Computed values

m-hafnium oxide, point defect Be_Hf, spin magnetic moments of 1 and 0 μB in charge states -1 and -2, respectively | r²SCAN + one-dimensional multiphonon theory with HSE06 coupling (remark: it has rearranged away from the named sites; one charge is never the lowest (negative U); the host also self-traps holes; from an extrapolated curve; near or past the s-wave limit, so it only shows fast capture; such values missed their lab check badly, and real capture can be far faster) | direct multiphonon capture cross-section at 300 K (hole capture at charge -2) 4e-15 cm²
beta-silicon nitride in #176, point defect As_N, N site type: 3 × Si at mean 1.74 Å, spin polarization 0 μB at q = 0 and 1 μB at q = -1 | HISS + one-dimensional multiphonon theory with HSE06 coupling (remark: one charge is never the lowest (negative U); from an extrapolated curve; such values missed their lab check badly, and real capture can be far faster) | direct multiphonon capture cross-section at 300 K (electron capture at charge 0) 2.5e-16 cm²
4H-silicon carbide, point defect B_C, C(k) site, total magnetization 1 μ_B (q = 0) and 0 μ_B (q = -1) | HSE06 + one-dimensional multiphonon theory (remark: from an extrapolated curve; near or past the s-wave limit, so it only shows fast capture; such values missed their lab check badly, and real capture can be far faster) | direct multiphonon capture cross-section at 300 K (hole capture at charge -1) 3.3e-13 cm² | direct multiphonon capture cross-section at 150 K (hole capture at charge -1) 6.2e-13 cm² | direct multiphonon capture cross-section at 450 K (hole capture at charge -1) 2.4e-13 cm² | direct multiphonon capture coefficient at 300 K (hole capture at charge -1) 3e-06 cm³/s | activation energy of the capture cross-section near 300 K (hole capture at charge -1) -0.02 eV
silicon (Si), V_Si-Te_Si complex, spin magnetic moments of 1 and 2 μB in charge states +1 and 0, respectively | HSE06 + one-dimensional multiphonon theory (remark: the spin is unsure; the carrier changes its orbital on the way; from an extrapolated curve; such values missed their lab check badly, and real capture can be far faster) | direct multiphonon capture cross-section at 300 K (hole capture at charge 0) 9.6e-16 cm² | direct multiphonon capture cross-section at 150 K (hole capture at charge 0) 1.2e-16 cm² | direct multiphonon capture cross-section at 450 K (hole capture at charge 0) 2.3e-15 cm² | direct multiphonon capture coefficient at 300 K (hole capture at charge 0) 1.5e-08 cm³/s | activation energy of the capture cross-section near 300 K (hole capture at charge 0) 0.07 eV
gallium nitride (GaN), point defect Pd_Ga, spin magnetic moments of 3 and 2 μB in charge states 0 and -1, respectively | HSE06 + one-dimensional multiphonon theory (remark: from an extrapolated curve; depends on where the coupling is taken; such values missed their lab check badly, and real capture can be far faster) | direct multiphonon capture cross-section at 300 K (electron capture at charge 0) 3.8e-20 cm² | direct multiphonon capture cross-section at 150 K (electron capture at charge 0) 2.7e-20 cm² | direct multiphonon capture cross-section at 450 K (electron capture at charge 0) 6.9e-20 cm² | direct multiphonon capture coefficient at 300 K (electron capture at charge 0) 9.9e-13 cm³/s | activation energy of the capture cross-section near 300 K (electron capture at charge 0) 0.03 eV